Simulation summary

With r²SCAN, we obtain for cobalt interstitial in amorphous HfSiO4 (charge q = 0, average of all cells) (remark: a learned potential made the glass; charge or spin leaves the guest in some cells; an electronic state is unsure) a q_Bader(Co) at the migration saddle of 0.67 e and an elastic strain energy of the glass network at the migration transition state of 1.38 eV. Calculations on a surface Co atom (bonded to 9 Co, and to O of the adsorbate; 0.1 Å below the adsorbate-free surface's top heavy atom; one of 2 alike) beside intact adsorbed MoOCl4 on clean Co(0001) (θ = 1.19 nm⁻²) with r2SCAN on r2SCAN+rVV10 geometries (remark: at best metastable, as a reacted form is lower) yield a ground-state Bader charge of Co of 0.16 e, a Bader charge on core-ionised Co, counting the hole's positive charge of 0.04 e, a Co atomic spin moment (ground state) of 1.77 μ_B and an on-site spin magnetic moment μs of Co (XPS final state, with core hole) of 0.47 μ_B. Calculations on an interstitial Co solute atom in hydrogenated amorphous silicon carbonitride SiCN:H (21% H) (charge state q = +3, lowest-energy site per supercell, averaged over supercells) with r²SCAN (remark: the glass is a bond-switching model; the guest binds to a flaw of the glass in some cells) yield a net atomic charge of Co from Bader analysis of 0.69 e and a total magnetic moment of 2 μ_B. Calculations on a Co atom (in C12H9Co2O6; bonded to 5 C and Co; one of 2 alike) of reacted dicobalt hexacarbonyl tert-butylacetylene (split into C12H9Co2O6 (on N and Si) and H (on N)) on clean β-Si3N4(0001) slab (θ = 0.67 nm⁻²) with r2SCAN on r2SCAN+rVV10 geometries (remark: the surface is metastable, as it has a lower form; other products may be lower) yield a ground-state Bader charge of Co of 0.60 e, a Bader charge on core-ionised Co, counting the hole's positive charge of 0.41 e, an extra electrons in the adsorbate's Bader volumes with the core hole relative to the ground state (overestimate of charge transfer) of 0.28 and a peak-to-peak variation of the initial-state cobalt 2p3/2 shift among like atoms of 0.07 eV. Calculations on a surface Co atom (bonded to 7 Si, and to Zr of the adsorbate; 0.6 Å below the adsorbate-free surface's top heavy atom; one of 3 alike) beside intact adsorbed ZrCp(NMe2)3 on bare CoSi2(111), ending in a Si-Co-Si trilayer (coverage 0.91 per nm²) with r2SCAN on r2SCAN+rVV10 geometries (remark: partly dissociated, with a bond stretched by over 18%) yield a ground-state Bader charge of Co of -1.15 e and a Bader charge on core-ionised Co, counting the hole's positive charge of -0.86 e. Calculations on the point defect Co_Ni in cubic NiSi2 (nickel disilicide) in Fm-3m with r²SCAN yield a q_Bader(Co) of -1.01 e, a Co site moment, m(Co) of 0 μ_B and a minimum Co-Si distance of 2.31 angstrom.